Computed values

We ran r²SCAN+rVV10 on a (100) slab in vacuum with 6 cation layers cleaved from bulk α-PbO2-type SnO2 (space group Pbcn) (Miller indices referred to a 4.7 × 5.7 × 5.2 Å cell, 2 HF adsorbed per 30 Å² surface cell on each side) (remark: not checked against measurements; sensitive to the arrangement of H; the k-mesh can miss a band edge) and found that its ionisation energy (mean of both faces) is 8.66 eV, its EA (average of both surfaces) is 6.11 eV and its computed band gap (counting any surface states) is 2.5 eV.
When MoOF4 adsorbed on amorphous SiO2 with 4.1×10¹⁴ OH/cm² (surface cell area 1.45 nm²) is calculated with ωB97M-V//r²SCAN+rVV10 (remark: not checked against measurements; one patch of a glass that a learned potential made; the slab has a lower form), the molecular adsorption energy, E(surface + molecule) − E(surface) − E(molecule) is -1.02 eV.
When the step along [0001] on the (10-10) surface of Ru (ruthenium metal) (P6_3/mmc) (single-height step modelled by the stepped (2-1-10) surface without reconstruction, terraces 4.0 Å across ending in two closely spaced planes, edge termination most favoured by PBEsol, whose most undercoordinated atom is 7-coordinate Ru, averaged across the 11-coordinate Ru atoms counting neighbours out to 3.15 Å) is calculated with GGA-PBEsol, the z − z_bulk (z along the outward normal of the vicinal surface) is -0.01 Å, the average relative bond-length change Δd/d_bulk is -0.8 % and the centre of gravity of the occupied d states referenced to the Fermi energy is -3.27 eV.
When interstitial platinum in 4H-silicon carbide (in the most stable geometry along its diffusion pathway) is calculated with GGA-PBEsol (remark: a rival form or path lies close; not checked against measurements), the trace of the relaxation volume tensor for q = +2, E_F at the VBM is 23.2 Å^3 and the trace of the relaxation volume tensor for q = +2, E_F at the CBM is 23.5 Å^3.
When a surface O atom (bonded to H and Ga, and to In of the adsorbate; 0.8 Å above the adsorbate-free surface's top heavy atom) beside intact adsorbed InCp on a-InGaZnO4 with OH coverage of 6.9 nm⁻² (adsorbate coverage of 0.86 per nm²) is calculated with r²SCAN on r²SCAN+rVV10 geometries (remark: one small patch, and a learned potential made the glass; the surface is metastable, as it has a lower form; partly dissociated, with a bond stretched by over 18%), the net Bader charge of the oxygen atom in the ground state is -1.31 e and the net Bader charge of the core-ionized oxygen atom, core-hole charge included is -0.82 e.
When Y on Hf's site in free-standing monolayer 1T-HfS2 is calculated with HSE06 (remark: depends on the cell's size; not checked against measurements), the formation energy when neutral (from hcp Y and hcp Hf) is 0.91 eV.
When the interface between fcc Cu(111) and Al4Ca(100) (space group I4/mmm) (layers listed bottom to top, 26:3 commensurate supercell, up to 2% strain, close-packed directions misaligned by 8° between successive crystals) is calculated with RPBE (remark: the same calculation in r2SCAN missed its lab check; an idealized interface), the W_adh, Al4Ca on Cu is 1.70 J/m^2.
We ran harmonic transition-state theory on optB88-vdW//rev-vdW-DF2 on cleavage of nitrogen from surface-bound CH3N, with CH3 and N both staying adsorbed, on TaSi2(10-12) terminated by silicon (remark: the same calculation in rev-vdW-DF2 missed its lab check on barriers; the surface itself rearranges) and found that its log10(k_f/s⁻¹) at 200 °C is -4.5, its log10(k_f/s⁻¹) at 300 °C is -1.2, its log10(k_f/s⁻¹) at 400 °C is 1.0 and its log₁₀(k_−1/s⁻¹), reverse step, per site with θ = 1 for each reacting adsorbate, T = 300 °C is -4.5.
When gaseous La(iPr-fmd) (name: (N,N'-diisopropylformamidinato)lanthanum) is calculated with ωB97M-V//ωB97X-D3(BJ), the lanthanum 5d content of the orbital containing the added electron in the relaxed negative ion is 90 %, the portion of the geometry-optimised anion's extra-electron orbital falling outside the shells occupied in the free atoms is 8 % and the root-mean-square (RMS) radius of the orbital occupied by the extra electron in the geometry-optimized anion is 2.0 Å.
We ran ωB97M-V/SMD//B3LYP-D4 on the wet-etch step in which H3PO4 in water breaks the Ge-O bond of Ge(OH)2F-OSiH3 (cluster model of the oxide formed on SiGe) (associative attack at 1 molar etchant, with 3 more water molecules included explicitly) (remark: this method missed its lab check) and found that its Gibbs free energy of activation ΔG‡ at 25 °C for the greatest climb from the reactants or any previously reached minimum is 49.5 kJ/mol, its log10 of the Eyring rate constant per bond (s⁻¹) at 25 °C and 1 M etchant is 4.1 and its common logarithm of the per-bond second-order rate constant k_2 in L mol⁻¹ s⁻¹ (Eyring theory, 25 °C, infinite dilution) is 4.1.
When the abstraction reaction CuI(g) + CH3(g) → Cu(g) + CH3I(g) is calculated with ωB97X-D3(BJ), the d(Cu-I) for the reacting bond of reactant 1 is 2.37 Å, the Mayer bond order in reactant 1 of the Cu–I bond involved in the reaction is 1.04 and the q_Hirshfeld(Cu) in the first reactant is 0.36 e.
We ran r²SCAN+rVV10 on the reaction Y* + 3 F* + 3 SiCl4(g) → Y vacancy + YCl3(g) + 3 SiFCl3(g) at a top Y atom (originally bonded to 3 O and 3 F) on fluorinated (111) surface of cubic bixbyite Y2O3, 3.1 F atoms/nm² (1.94 nm² supercell) (remark: this method missed its lab check on which materials etch) and found that its total reaction energy per atom removed is 7.23 eV.
When the aqueous oxidation of the Ge-Ge bond of GeH(GeH3)(SiH3)-GeH3 (a cluster model of SiGe) by peracetic acid (one-step oxidation pathway at c_etchant = 1 M, model with 3 additional explicit H₂O) is calculated with PBE0-D3(BJ)/SMD//B3LYP-D4 (remark: this method missed its lab check; the change with temperature is unreliable; B3LYP-D4 and ωB97M-V disagree, so the saddle may be misplaced; ωB97M-V's barriers for Ge and SiGe are far above those from measured etch rates), the log10 of the Eyring rate constant per bond (s⁻¹) at 80 °C and 1 M etchant is -8.3.
We ran HSE06 on r²SCAN geometries on interstitial N at the Frank partial of interstitial type in Si (silicon) (Fd-3m) (Burgers vector 1/3⟨111⟩, line along ⟨110⟩, fault plane (111), core structure: 5/7 ring, with every atom fourfold, one defect per 15.4 Å of line) (remark: not checked against measurements) and found that its most stable charge state at the dislocation core with the Fermi level at mid-gap is 0.00 e, its most stable charge state in the bulk with the Fermi level at mid-gap is 0.00 e, its +1/0 charge-state transition energy at the dislocation core, referenced to the bulk valence band edge is 0.47 eV, its (+1/0) transition level above the bulk valence band maximum for the defect in bulk material is 0.52 eV and its (0/-1) transition level above the bulk valence band maximum for the defect in bulk material is 0.87 eV.
When gaseous Mg(NHMe)2 is calculated with PBE0-D3(BJ), the permanent dipole moment is 0.47 D, the energy of the highest occupied molecular orbital is -5.69 eV, the computed HOMO-LUMO separation is 4.79 eV, the ZPE correction to the electronic energy is 278.5 kJ/mol, the absolute entropy at 298 K (standard state) is 373 J/(mol K) and the strongest IR band position (harmonic) is 2969 cm-1.
When a surface Ti atom (bonded to 8 Si, and to F of the adsorbate; 0.1 Å above the adsorbate-free surface's top heavy atom; one of 2 alike) beside reacted F2 (split into 2 × F (on Ti)) on clean C54-TiSi2(001) slab (adsorbate coverage of 0.64 per nm²) is calculated with r²SCAN ΔSCF on r²SCAN+rVV10 geometries (remark: its lab check passed, but had no case like this; the thin slab distorts; the surface is metastable, as it has a lower form; other products may be lower), the Ti 2p3/2 chemical shift referenced to the substrate's own Ti 2p3/2 line is 1.17 eV, the initial-state Ti 2p3/2 chemical shift referenced to the substrate signal is 1.39 eV and the core-hole screening contribution to the Ti 2p3/2 BE shift relative to the substrate signal is -0.22 eV.
When the reaction HfCl4 → HfCl3* + Cl* on pristine amorphous Al2O3 (surface cell area 1.11 nm²) is calculated with r²SCAN+rVV10 (remark: one patch of a glass that a learned potential made), the Hf–Cl separation at the saddle point for the bond that breaks is 2.44 Å, the lower bound on the imaginary frequency of the transition state is 52 cm-1 and the zero-point energy correction to the transition-state energy relative to the separated reactants is 0.03 eV.
We ran ωB97M-V/SMD//B3LYP-D4 on the second intermediate in the aqueous cleavage of the Si-Si bond of SiH2(OH)-Si(SiH3)2GeH3 (a cluster model of SiGe) by F⁻ (3 further explicit waters, etchant at 1 mol/L, associative path; at this point: with the bond broken and a new group on the center) and found that its IAO charge on the central Si atom is 1.44 e, its leaving Si atom charge (IAO) is -0.47 e and its Wiberg bond order of the new Si–F bond is 0.60.
When Rh(CH2CCH2)(CO)2(ads) → Rh(CO)2(ads) + CH2CCH2(ads) on RhSi(011) with Si termination, MnP structure type, axes b < a < c is calculated with rev-vdW-DF2, the length of the breaking Rh-C bond in the transition state is 4.07 Å, the absolute value of the transition-state imaginary frequency, frozen slab is 144 cm-1, the transition-state net Bader charge of the adsorbate is -1.96 e and the ZPVE correction to the forward barrier height is -0.06 eV.
We ran transition-state theory on rev-vdW-DF2//r²SCAN+rVV10 on the etch step CHF3(g) → CF2 (near the surface, with no covalent bond to it) + F (on 1 Hf) + H (on 1 O) (CHF3 breaking its C-F bond) on bare (-111) surface of monoclinic HfO2 (1.31 nm² supercell) (remark: not checked against measurements; a lower path may exist) and found that its log10(rate/s⁻¹) per free site, from the gas at 1 Torr and 25 °C is -4.8, its log10(rate/s⁻¹) per free site, from the gas at 1 Torr and 250 °C is -1.9, its log10(rate/s⁻¹) per free site, from the gas at 1 Torr and 600 °C is -0.1, its log10 of the surface reaction rate constant in s⁻¹ at 25 °C, from the adsorbed state is -1.9, its log10 of the surface reaction rate constant in s⁻¹ at 250 °C, from the adsorbed state is 4.5 and its log10 of the surface reaction rate constant in s⁻¹ at 600 °C, from the adsorbed state is 8.1.
We ran rev-vdW-DF2 on formation of cyclo[C(CH2CH3)CH2CH2CHCH]* and H* from cyclo[C(CH2CH3)CH2CH2CH2CH]* on the NiSi(111) facet with Ni/Si termination (remark: not checked against measurements) and found that its reaction energy E_rxn, non-interacting separate adsorbates is -0.64 eV.
When tricarbonyl(cycloheptatriene)molybdenum adsorbed on a full inhibitor layer of butanethiol (bound by BuSH → C4H9S* + ½ H2; 5.6 per nm²), less one molecule per cell, on clean TiN(100) surface (cell footprint 1.78 nm², gas pressure set to 10 Pa) is calculated with transition-state theory on rev-vdW-DF2//r²SCAN+rVV10 (remark: not checked against measurements; the reference layer relaxed to a lower form; with estimated vibrations), the log10 of the equilibrium fractional coverage by the intact molecule at 250 °C, ignoring reactions is -10.1.
When the etch step CH3F(g) → CH3 (on 3 Mo) + F (on 3 Mo) (CH3F breaking its C-F bond) on clean Mo(110) (1.12 nm² supercell) is calculated with transition-state theory on r²SCAN+rVV10 (remark: not checked against measurements), the log10(rate/s⁻¹) per free site, from the gas at 1 Torr and 25 °C is -3.0, the log10(rate/s⁻¹) per free site, from the gas at 1 Torr and 250 °C is -0.6 and the log10(rate/s⁻¹) per free site, from the gas at 1 Torr and 600 °C is 0.9.
When AlCNb2 MAX phase (P6_3/mmc) is calculated with GGA-PBEsol (remark: not checked against measurements), the squared Drude plasma frequency (ħω_p)² along a is 28.6 eV² and the squared Drude plasma frequency (ħω_p)² along c is 6.37 eV².